DFT results

## ordered InGa0.5Al0.5O3 (space group P-6m2, no. 187), +0.75% uniaxial strain along [0001]
SevenNet-0+D3(BJ) (machine-learned potential) results
volume: 11.5 A^3/atom

## Mg3P2 (trimagnesium diphosphide) (space group P-3m1, no. 164)
r2SCAN+D3(BJ) results
second-order elastic constant C13: 32.94 GPa
second-order elastic constant C33: 116.4 GPa
second-order elastic constant C44: 36.35 GPa
polycrystalline Poisson's ratio ν (Hill average): 0.290
speed of sound (longitudinal, polycrystalline): 6.974 km s⁻¹
S-wave velocity of the polycrystalline material: 3.792 km s⁻¹